{"compound": "MgZrPdAg", "space_group": "F-43m", "system": "neutral Ag-on-Zr antisite, 32-atom cell, from the pure elements", "method": "DFT-HSE06", "remark": "doubtful: it includes the strain energy of another functional's geometry", "formation energy [eV]": 0.7}
{"compound": "Zn5CdS3Se3", "space_group": "Cm", "system": "neutral vacancy on the Se sublattice (site 2 of 3), 36-atom cell, chemical potentials of the pure elements", "method": "r2SCAN+D4", "formation energy [eV]": 4.1}